Calculated properties

| Compound | Case | Method | Remark | Upper bound on the total one-step unimolecular decomposition rate constant, as log10(k/s⁻¹), at 100 °C | Upper bound on the total one-step unimolecular decomposition rate constant, as log10(k/s⁻¹), at 200 °C | Upper bound on the total one-step unimolecular decomposition rate constant, as log10(k/s⁻¹), at 300 °C | Upper bound on the total one-step unimolecular decomposition rate constant, as log10(k/s⁻¹), at 400 °C | Temperature giving an upper bound of 0.01 s⁻¹ on the total first-order rate constant for one-step unimolecular decomposition [°C] |
|---|---|---|---|---|---|---|---|---|
| gaseous Ni(tmeda)Cl2 | 10 Pa in 100 Pa of N2, tmeda: tetramethylethylenediamine | unimolecular rate theory on CCSD(T)//PBE0-D3(BJ) | the same calculation in ωB97M-V missed its lab check on main-group rates; the program warned about an electronic state | -16.7 | -9.4 | -4.5 | -1.2 | 370 |